With GGA-PBE, we obtain for Al3Cu [#65] a density of states within about 0.2 eV of the Fermi level of 0.349 states/eV per atom and a mean Fermi velocity of 10.54 10⁵ m/s.